Computed values

Calculations on an O atom (bonded to 1 Ga and 2 Zn; 2.30 Å from the defect) at an O vacancy (charge +2; the missing O was bonded to 2 Ga and 2 Zn; nearest metals Ga at 2.2 Å, Zn at 2.4 Å, Ga at 2.4 Å, Zn at 2.7 Å and Zn at 2.8 Å) in amorphous ternary oxide containing gallium and zinc in a mole ratio of 2 to 1 with r2SCAN (remark: not checked against measurements; a learned potential made the glass; without the cell's charged background, about 0.2 eV higher per unit of positive charge; with the core hole its sign may differ) yield an initial-state O 1s binding-energy shift (relative to its element's mean in the defect-free film) of 0.12 eV and an initial-state O 1s binding-energy shift (relative to the same atom without the defect) of 0.56 eV.
With HSE06, we obtain for a Si dangling bond back-bonded to two C and one O near the SiO2/3C-SiC(001) interface (0.7 Å into the 3C-SiC from interface 1, total charge 0, reaction: Si• + H2 → Si-H + H) (remark: one path at one site in one model; this method missed its lab check) a forward barrier of 0.70 eV, a reverse barrier of 0.05 eV and a reaction energy (final less initial state) of 0.65 eV.
With HSE06 on r²SCAN geometries, we obtain for an O atom (bonded to 4 In; to 3 In without the defect; 3.84 Å from the defect) at interstitial H (charge -1; as a hydroxyl; nearest metals Zn at 2.3 Å, In at 2.4 Å, In at 2.5 Å, In at 3.0 Å and In at 3.2 Å) in a-InGaZnO (In:Ga:Zn = 3:1:1) (remark: such values missed their lab check; a learned potential made the glass; it may ionize in a larger cell; metals trap two of the electrons, and in HSE06 such forms are almost never as stable as charge +1) a quadrupole coupling C_Q of ¹⁷O of 3.07 MHz.
With r²SCAN ΔSCF on r²SCAN+rVV10 geometries, we obtain for an O atom (in C2F3O2; bonded to C, and to Sn of the surface) of the adsorbed product of the step OH* + CF3COOH → O2CCF3* + H2O on rutile SnO2(110) bearing terminal and bridging OH at 4.7 and 4.7 nm⁻² respectively (coverage = 0.78/nm2) (remark: its lab check passed, but had no case like this; the product may have lower forms) a core-level O 1s binding energy (from the vacuum level of the adsorbate-free surface, calibrated to one measured line) of 537.59 eV, a core-level O 1s binding-energy shift (relative to the substrate's own line) of 1.59 eV, an initial-state part of the O 1s shift (relative to the substrate's own line) of 0.46 eV and a final-state (screening) part of the O 1s shift (relative to the substrate's own line) of 1.13 eV.
With rev-vdW-DF2, we obtain for the reaction Ni(EtCp)2* → Ni(EtCp)* + (EtCp)* on Ni/Si-terminated NiSi(111) precovered with 5.2 Cl per nm² (1.54 nm² cell) (remark: the layer rearranges into a higher form than its reference, and a lower one may exist; the search may have missed a lower arrangement of the layer; a lower path may have been missed; DFT didn't follow the whole path; the saddle is mainly another motion than the bond's breaking) a Ni-C distance in the transition state (breaking bond) of 2.31 Å, a magnitude of the transition state's imaginary frequency (rigid slab) of 44 cm-1, a net Bader charge on the adsorbate in the transition state of -1.27 e and a zero-point correction to the forward barrier of -0.06 eV.
Calculations on the lanthanum-yttrium pair (La_Hf–Y_Zr) in ordered Hf0.5Zr0.5O2 in #7 (polar orthorhombic phase, alternating Hf/Zr (001) layers, charge state 0) with r2SCAN yield a Bader charge of O (one atom 1.3 Å from the defect's centre) of -1.33 e, a Bader charge of O (one atom 1.6 Å from the defect's centre) of -1.35 e, a Bader charge of O (one atom 2.5 Å from the defect's centre) of -1.30 e, a Bader charge of O (one atom 2.8 Å from the defect's centre) of -1.35 e, a Bader charge of O (one atom 2.9 Å from the defect's centre) of -1.34 e and a Bader charge of O (one atom 3.0 Å from the defect's centre) of -1.36 e.
With PBEsol, we obtain for the band of the Mo-O stretch of O bonded to two Cu and Mo (one mode per cell) at the reacting site after the step MoO2Cl2 → MoO2Cl* + Cl* on Cu(100) with no preadsorbed species (A_cell = 1.0 nm²) (remark: such values missed their lab check in r2SCAN+rVV10; the product may have lower forms) a harmonic wavenumber of 739 cm-1.
Calculations on a C atom (in C2H6Al; bonded to 3 H and Al; one of 2 alike) of the adsorbed product of the step AlMe3 → AlMe2* + Me* on bare (111)-oriented gold surface (coverage = 0.86/nm2) with r²SCAN+rVV10 (remark: the real surface's full reconstruction is left out; the product may have lower forms) yield a shortest bond length C-H of 1.09 Å, a longest bond length C-H of 1.10 Å, a bond length C-Al of 1.96 Å and a height above the adsorbate-free surface's top heavy atom of 3.2 Å.
Calculations on a surface O atom (bonded to H and 3 La, and to Hf of the adsorbate; donating an H bond to O; 0.1 Å below the adsorbate-free surface's top heavy atom) beside the adsorbed product of the step O-Hf(NMe2)3* + H2O → O-Hf(NMe2)2(OH)* + HNMe2 (earlier: Hf(NMe2)4 binds at O-H and loses NMe2 as HNMe2) on hydroxylated h-La2O3(0001) with 10.0 OH nm⁻² (coverage = 0.83/nm2) with r²SCAN on r²SCAN+rVV10 geometries (remark: one of several forms of this termination; the surface is metastable, as it has a lower form; the product may have lower forms) yield a Bader charge of O (ground state) of -1.37 e.
With r2SCAN, we obtain for a Ga atom (bonded to 4 O; 3.97 Å from the defect) at interstitial H (charge -1; as a hydroxyl; nearest metals Zn at 2.5 Å, Ga at 2.5 Å, Zn at 2.6 Å, Ga at 2.7 Å and Zn at 2.8 Å) in amorphous In-Ga-Zn oxide (In:Ga:Zn = 1:1:2) (remark: such values missed their lab check; a learned potential made the glass; metals trap two of the electrons, and in HSE06 such forms are almost never as stable as charge +1; includes a lasting rearrangement of the glass) a quadrupole coupling C_Q of ⁷¹Ga of 13.0 MHz and a field-gradient asymmetry η of 0.57.
With LC-ωPBE-D3(BJ)/SMD//B3LYP-D4, we obtain for SiH2(OH)–GeH3 + H3O⁺(aq) (Si–Ge acid hydrolysis, SiGe cluster model) (reactants plus 3 explicit H2O, etchant conc. 1 M, direct non-adduct route) (remark: this method missed its lab check; in ωB97M-V/SMD it lies below a neighboring minimum, so is no barrier from that side; probably too high, as the hydronium must stay beside the bond) a Gibbs energy of the second transition state relative to the separated reactants (2 H transfers, 25 °C) of 122.3 kJ/mol.
Calculations on a Cl atom (bonded to Ga; one of 3 alike) of intact adsorbed GaCl3 on (2×1)-reconstructed Si(100) surface with one Si–OH and one Si–H per dimer, all Si–OH on the same side of the row (coverage = 0.85/nm2) with PBEsol ΔSCF on r²SCAN+rVV10 geometries (remark: its lab check passed, but had no case like this; the surface is metastable, as it has a lower form) yield a core-level Cl 2p3/2 binding energy (from the vacuum level of the adsorbate-free surface, calibrated to one measured line) of 203.55 eV.
With HSE06 on r²SCAN geometries, we obtain for an In atom (bonded to 4 O at 2.04 to 2.07 Å) in amorphous ternary oxide containing indium and zinc in a mole ratio of 2 to 1 (defect-free, melt-quenched sample 3) (remark: such values missed their lab check, which had only other elements; a learned potential made the glass) a quadrupole coupling C_Q of ¹¹⁵In of 323 MHz.
With PBEsol ΔSCF on r²SCAN+rVV10 geometries, we obtain for a Si atom (bonded to H and 3 C) of intact adsorbed SiHMe3 on hydroxylated monoclinic ZrO2(-111), with 4.5 bridging OH per nm² (coverage 0.75 per nm²) (remark: not checked against measurements) a core-level Si 2p3/2 binding-energy shift (relative to Si bonded to H and 3 C in gaseous SiHMe3) of -0.58 eV.
With r2SCAN, we obtain for a Ga atom (bonded to 5 O; to 6 O without the defect; 2.21 Å from the defect) at an O vacancy holding two H (charge +2; as one H on metal and a hydroxyl; the missing O was bonded to 1 In, 1 Ga and 2 Zn; nearest metals Zn at 1.9 Å, Zn at 2.0 Å, Ga at 2.2 Å, In at 2.4 Å and Ga at 3.5 Å) in a-InGaZnO (In:Ga:Zn = 1:4:1) (remark: not checked against measurements; a learned potential made the glass; the structure isn't a minimum in HSE06; without the cell's charged background, about 0.2 eV higher per unit of positive charge; with the core hole its sign may differ) an initial-state Ga 1s binding-energy shift (relative to its element's mean in the defect-free film) of 0.45 eV and an initial-state Ga 1s binding-energy shift (relative to the same atom without the defect) of 0.11 eV.
Calculations on the reaction O-H* + Sn(tBu)(NMe2)3 → O-Sn(tBu)(NMe2)2* + HNMe2 (first ligand exchange) on hydroxylated bixbyite In2O3(111), OH_br density = 3.4 nm⁻² (br = bridging) (lateral cell area of 1.78 nm²) with RPBE//r²SCAN+rVV10 (remark: r2SCAN+rVV10 missed its lab check on barriers) yield an activation barrier (from the adsorbed state) of -0.37 eV, a transition-state energy (relative to the separated reactants) of 0.97 eV and a reverse barrier (from the adsorbed products) of 0.19 eV.
Calculations on an O atom (bonded to 2 Ga and 2 Zn at 1.91 to 2.16 Å) in a-InGaZnO (In:Ga:Zn = 2:1:2) (defect-free, melt-quenched sample 7) with r2SCAN (remark: such values missed their lab check; a learned potential made the glass) yield a quadrupole coupling C_Q of ¹⁷O of 1.66 MHz and a field-gradient asymmetry η of 0.42.
With LAK with a full core hole on r²SCAN geometries, we obtain for an O atom (neighbours Zn at 1.97 Å (which has 4 O), In at 2.10 Å (6 O), In at 2.14 Å (5 O), In at 2.40 Å (6 O)) in amorphous ternary oxide containing indium and zinc in a mole ratio of 1 to 2 (pristine, quenched model 1, 1 eV broadening, energies calibrated against the measured ZnO peak) (remark: not checked against measurements; a learned potential made the glass) a peak cross-section of the O K-edge absorption (1st of 3 peaks) of 0.95 Mb, a peak cross-section of the O K-edge absorption (2nd of 3 peaks) of 0.84 Mb and a peak cross-section of the O K-edge absorption (3rd of 3 peaks) of 0.40 Mb.
Calculations on a gallium-on-antimony antisite in GaSb-I (ground-state configuration in each charge state) with DD-r²SCAN (remark: not checked against measurements) yield an isotropic principal value of the elastic dipole (positive if it expands the crystal) (charge -2, Fermi level at the valence band top) of -3.0 eV.
Calculations on the recoil ejection of MoBr from the surface of clean Mo(110) + 7.2 Br/nm² (collective kick of the MoBr unit (shared ligands in) along the surface normal, outward, 10 Mo–Mo, 1 Mo–Br and 2 Br–Mo bonds to the surface, Mo at −2.07 Å relative to the highest atom, 0.84 nm² cell, 0 K, one 11.04 eV trajectory) with r²SCAN molecular dynamics yield a greatest force pulling the MoBr back of 5.33 eV/Å, a rise of the MoBr at the greatest force of 0.890 Å, an angle of its flight from the normal (as the MoBr comes clear) of 61 degrees, a kinetic energy of its lateral motion (as the MoBr comes clear) of 0.19 eV, a kinetic energy of its rotation and vibration (as the MoBr comes clear) of 0.33 eV and a kinetic energy of the slab (as the MoBr comes clear) of 2.83 eV.
Calculations on the hafnium-titanium pair (Hf_Al–Ti_Al) in wurtzite AlN (charge +1, spin 1/2, about Cs symmetry, nucleus: Al with 4 N at 1.88 to 1.93 Å, 2.99 Å from the atom with the most spin) with PBEsol on HSE06 geometries (remark: the isotropic part lacks core polarization) yield an isotropic ²⁷Al hyperfine coupling a of 28.9 MHz and an axial ²⁷Al hyperfine coupling b (A∥ = a + 2b) of 1.03 MHz.
With HSE06, we obtain for Al on Si's site near the interface of Si3N4 on the polar faces of Al0.25Ga0.75N (2.6 Å into the amorphous Si3N4 from interface 1, the metal face, (0001), of Al0.25Ga0.75N against Si3N4, at a site bonded to 4 N, Fermi level at the VBM of Al0.25Ga0.75N, against fcc Al and Si) (remark: one site in one model; the defect moves or rebonds away from this site; not converged with the cell's size; a hybrid's energy for a metal is a doubtful reference; not checked against measurements) a formation energy (charge +2) of -0.67 eV and a formation energy (charge +1) of 0.39 eV.
With r²SCAN molecular dynamics, we obtain for the recoil ejection of B from the surface of unsupported monolayer h-BN (initial kinetic energy 21.0 eV on the highest B atom (B-N bonds to the surface: 3), velocity 25° from the outward normal at a random open azimuth, 4.06 nm² cell, 0 K, one trajectory) a rise of the B (at 3.34 fs) of 0.57 Å, a rise of the B (at 6.62 fs) of 1.07 Å, a rise of the B (at 10.61 fs) of 1.56 Å, a rise of the B (at 15.41 fs) of 2.04 Å, a rise of the B (at 20.91 fs) of 2.51 Å and a rise of the B (at 28.61 fs) of 3.03 Å.
With PBEsol ΔSCF on r²SCAN+rVV10 geometries, we obtain for an O atom (bonded to H and C, and to Hf of the surface; donating an H bond to O) of intact adsorbed EtOH on (001) facet of monoclinic-phase HfO2, fluorinated to 7.6 bridging F per nm² (coverage = 0.95/nm2) (remark: not checked against measurements; one of several forms of this termination; the surface is metastable, as it has a lower form) a core-level O 1s binding-energy shift (relative to O bonded to H and C in gaseous EtOH) of 0.28 eV.